Simulation summary

With optB88-vdW//r2SCAN+rVV10, we obtain for bis(ethylcyclopentadienyl)ruthenium adsorbed on a full inhibitor layer of pyridine (bound by pyridine → C5H4N* + ½ H2; 4.7 per nm²), less one molecule per cell, on bare W(110) (1.48 nm² cell) (remark: not checked against measurements) a non-dissociative adsorption energy (negative if bound) of -1.17 eV. Calculations on methoxo(methyl)bis(methylcyclopentadienyl)hafnium adsorbed on a full inhibitor layer of acetylacetone (enol) (bound by Hacac + NH2* → C5H7O2* + NH3; 3.4 per nm²) on amorphous Si3N4 with 4.3 NH2 and 4.3 NH per 100 Å² of surface (simulation cell cross-section 1.16 nm²) with r2SCAN+rVV10 (remark: not checked against measurements; one patch of a glass that a learned potential made; the slab has a lower form) yield a non-dissociative adsorption energy (negative if bound) of -0.81 eV. With HSE06-D3(BJ)//r2SCAN+rVV10, we obtain for HfCl4 adsorbed on a full inhibitor layer of benzotriazole (bound by benzotriazole + OH* → C6H4N3* + H2O; 2.1 per nm²), less one molecule per cell, on OH-terminated amorphous SiO2 (4.1 OH nm⁻²) (simulation cell cross-section 1.45 nm²) (remark: not checked against measurements; one patch of a glass that a learned potential made; the reference layer relaxed to a lower form; the slab has a lower form) a non-dissociative adsorption energy (negative if bound) of -1.42 eV. With rev-vdW-DF2//r2SCAN+rVV10, we obtain for tricarbonyl(trimethylenemethane)ruthenium adsorbed on a full inhibitor layer of methanethiol (bound by MeSH → CH3S* + ½ H2; 6.1 per nm²), less one molecule per cell, on Cu (111), bare (simulation cell cross-section 1.48 nm²) (remark: not checked against measurements) a non-dissociative adsorption energy (negative if bound) of -0.71 eV. Calculations on tetrakis(ethylmethylamido)hafnium adsorbed on Ru(0001) surface covered by a quarter monolayer of oxygen on hcp sites in a (2×2) pattern (simulation cell cross-section 1.01 nm²) with rev-vdW-DF2//r2SCAN+rVV10 (remark: not checked against measurements; crowded by its periodic images) yield a non-dissociative adsorption energy (negative if bound) of -2.51 eV. With r2SCAN+rVV10, we obtain for MoCl5 adsorbed on a full inhibitor layer of HCOOH (bound by HCOOH → CHO2* + ½ H2; 5.6 per nm²) on bare (100) face of TiN (simulation cell cross-section 1.78 nm²) (remark: not checked against measurements; the adsorbed precursor is ionized, so this holds only at about one per cell) a non-dissociative adsorption energy (negative if bound) of -1.57 eV. With r2SCAN+rVV10, we obtain for MoO2Cl2 adsorbed on a full inhibitor layer of ethanol (bound by EtOH + OH* → C2H5O* + H2O; 5.4 per nm²) on OH-terminated amorphous Al2O3 (7.2 OH nm⁻²) (simulation cell cross-section 1.11 nm²) (remark: not checked against measurements; one patch of a glass that a learned potential made; the slab has a lower form) a non-dissociative adsorption energy (negative if bound) of -0.90 eV.